{"formula": "VIr3/InGaAs2(001)", "xc": "r2SCAN with HSE06 band edges", "remark": "this method failed its lab check", "electron barrier [eV]": -0.21, "hole barrier [eV]": 0.73}